Simulation summary

formula  space group  method  remark  result
Cs2PbClI3Br2  Fmm2  DFT (LDA)  doubtful: the cell and its end members may not have kept one structure  mixing energy relative to Cs2PbClBr5 and Cs2PbClI5 in the I4mm structure 3.662 meV/atom
full-Heusler MgPd2Sb  -  DFT-r2SCAN  -  ΔHf -0.60 eV per atom
HfIr2Ga  I4/mmm  DFT-PBEsol  -  elastic modulus C13 188.5 GPa; elastic modulus C33 356.4 GPa; elastic modulus C44 105.4 GPa; ħω_p (directional average) 5.574 eV; ab-plane unscreened plasma frequency 2.536 eV; free-carrier plasma energy in the c direction 8.964 eV
Na2MnSnSe4  I-4  DFT (LDA)  -  largest atomic spin magnetic moment 3.943 μB